Calculated properties

β-ZrF₄(100) with one extra ZrF₄ unit, reaction Zr(OCH3)3* + F* + CH3OH(g) → Zr(OCH3)4* + HF(g) at the added Zr atom (originally bonded to 6 F), simulation cell with a 1.54 nm² cross-section parallel to the surface
functional: rev-vdW-DF2//r2SCAN+rVV10
remark: not checked against measurements
energy change on ligand uptake: 0.27 eV

α-cristobalite SiO2(101) with 4.9 single silanols per nm², gain peak (mostly the O-H stretch of OH bonded to Si) in the infrared difference spectrum (after less before, reacting groups only, field normal to the surface, 20 cm-1 line width) of the step O-H* + SiH2I2 → O-SiH2I* + HI, 1.6 nm² cell
functional: r2SCAN+rVV10
remark: such values missed their lab check in r2SCAN+rVV10; the product may have lower forms
harmonic wavenumber: 3839 1/cm